detailed balance with unit sticking on optB88-vdW//rev-vdW-DF2 predicts that Ru(CH2CHCHCH2)(PhEt) adsorbed on Ru(10-11) (PhEt: ethylbenzene) (remark: the same calculation in rev-vdW-DF2 missed its lab check on binding energies) has a log10(kd/s⁻¹) for desorption at 200 °C of -34.0, a log10(kd/s⁻¹) for desorption at 300 °C of -24.9 and a log10(kd/s⁻¹) for desorption at 400 °C of -18.5.

RPBE on r²SCAN+rVV10 geometries gives one K atom on free-standing pristine monolayer 1T-PtSe2 (remark: the same calculation in r2SCAN+rVV10 missed its lab check) an Eb at the lowest-energy site, relative to the free atom (positive = bound) of 1.44 eV.

DFT-r2SCAN predicts that platinum incorporated on the silicon sublattice in α-quartz SiO₂ in P3₂21 (global-minimum configuration found for each charge state) (remark: the spin is unsure; the supercell may bias an open shell's anisotropy; not checked against measurements) has a minimum eigenvalue of the elastic dipole tensor P(q = +1), electron chemical potential at the VBM (positive for a defect that expands the host) of -5.5 eV, an intermediate principal value of the elastic dipole tensor (positive = expansive) for charge state +1, Fermi level at the VBM of 0.7 eV and a largest principal value of the elastic dipole tensor in charge state +1 with the Fermi level at the VBM (positive for lattice expansion) of 7.9 eV.

PW6B95-D3(BJ)//ωB97X-D3(BJ) predicts that gaseous Ni(SiH3)(acac) (acac: acetylacetonate) (remark: the singlet is spin-contaminated, so the true gap may be twice this) has an E(singlet) − E(triplet) of 33.3 kJ/mol.